DFT results

[HSE06] NiGa2Se4 (P-3m1), (0001) surface, ending in Se over Ga, from the bulk band edges: E_vac − E_CBM = 3.74 eV
[r2SCAN] CuBe2GaSe4 (I-42m, no. 121), (110) face, top layer CuGaSe2, then Be2Se2, from the bulk band edges: E_vac − E_CBM = 3.26 eV
[r2SCAN] Co2B (I4/mcm, no. 140), dilute Fe dopant (remark: it replaces Co; with a chemical potential of 0.0 eV for the replaced atom): solution energy relative to the elemental solute = -0.13 eV
[r2SCAN] Mn5GeB2 (I4/mcm), (101) surface, ending in Mn over B, Mn and Ge: electron work function = 3.95 eV
[r2SCAN] BiSc6S4 (Cmcm, no. 63), (130) face, top layer half a layer of Bi, then Sc: electron work function = 3.10 eV
[r2SCAN] Si2N2O (Cmc21), F on O's site next to a vacancy of N (remark: F_O–v_N can rearrange into a lower defect): (−/2−) thermodynamic transition level above the valence band edge = 4.31 eV
[r²SCAN+rVV10] SbSiSe3 (R-3, no. 148), neutral Se monovacancy, selenium chemical potential at its upper limit: formation energy before geometry optimization = 2.52 eV, change in total magnetic moment = 0.0 μB
[HSE06] Cd2ZnTe3 (Cc, no. 9), (010) face, top layer CdZnTe2, then Te, from the bulk band edges: E_vac − E_CBM = 3.95 eV